{"formula": "Sc2S", "sg": "P-3m1", "xc": "HSE06 hybrid DFT", "density of states within about 0.2 eV of the Fermi level [states/eV per atom]": 0.792, "mean Fermi velocity [10⁵ m/s]": 2.805}
{"formula": "Sr2PtAl", "sg": "R3m", "case": "uniaxial strain ε = -2% along [11-20]", "xc": "BEEF-vdW", "density of states within about 0.2 eV of the Fermi level [states/eV per atom]": 0.846, "mean Fermi velocity [10⁵ m/s]": 4.064, "energy relative to the unstrained cell [meV/atom]": 0.756, "uniaxial stress, positive in tension [GPa]": -0.312}
{"formula": "Mg2Pd2Al", "sg": "Immm", "case": "uniaxial strain ε = +0.5% along [001]", "xc": "TASK", "density of states within about 0.2 eV of the Fermi level [states/eV per atom]": 0.335}
{"formula": "AlPbTe3", "sg": "P-31m", "xc": "vdW-DF3-opt2", "density of states within about 0.2 eV of the Fermi level [states/eV per atom]": 0.687}
{"formula": "WNbMo4", "sg": "P-3m1", "xc": "HSEsol", "density of states within about 0.2 eV of the Fermi level [states/eV per atom]": 0.435}
{"formula": "In3BP4", "sg": "R3m", "case": "cell parameters taken from Ga3BP4", "xc": "AM05", "density of states within about 0.2 eV of the Fermi level [states/eV per atom]": 0.056}
{"formula": "ZrAgAl", "sg": "P-6m2", "case": "-1.5% uniaxial strain along [0001]", "xc": "DFT-LDA", "density of states within about 0.2 eV of the Fermi level [states/eV per atom]": 0.738, "mean Fermi velocity [10⁵ m/s]": 3.451}
{"formula": "Ta4W", "sg": "I4/m", "xc": "DFT (PBEsol)", "density of states within about 0.2 eV of the Fermi level [states/eV per atom]": 1.052}
{"formula": "V3MoN4", "sg": "P-6m2", "xc": "HSE06 hybrid DFT", "density of states within about 0.2 eV of the Fermi level [states/eV per atom]": 0.198, "shear modulus (Hill average) [GPa]": 295.5, "Young's modulus (Hill average) [GPa]": 706.3, "elastic constant C11 [GPa]": 741.1, "elastic constant C12 [GPa]": 204.0, "elastic constant C13 [GPa]": 148.3}
{"formula": "Hf6NiGe2", "sg": "P-62m", "xc": "HSE12s", "density of states within about 0.2 eV of the Fermi level [states/eV per atom]": 0.595}
{"formula": "Cu3Rh", "sg": "P63/mmc", "xc": "MS1", "density of states within about 0.2 eV of the Fermi level [states/eV per atom]": 0.835}
{"formula": "Pt3Rh", "sg": "Pm-3m", "case": "at a pressure of 6 GPa", "xc": "HSE12s+SOC", "density of states within about 0.2 eV of the Fermi level [states/eV per atom]": 1.220, "mean Fermi velocity [10⁵ m/s]": 3.178}